First-principles data

Formula & Symmetry & Functional & Remark & Formation energy from the elements [eV per atom] \\
\hline
LaRhGa & C2/m & hybrid DFT (HSE06) & doubtful: it includes the strain energy of another functional's geometry & -0.9 \\